Simulation summary

crystal  space group  case  functional  remark  radial force constant k_r between Cr and each of its 2 nearest O neighbours [eV/Å²]  Cr–O bond-stretching force constant k (3rd–4th closest O atoms) [eV/Å²]  radial spring constant between chromium and the 5th to 6th closest oxygen atoms [eV/Å²]
bixbyite In2O3  Ia-3  Cr on In's site, C2-symmetric In site, neutral, 3 unpaired electrons  DFT-PBEsol  sensitive to a small gap between the defect's levels  3.0  2.4  1.1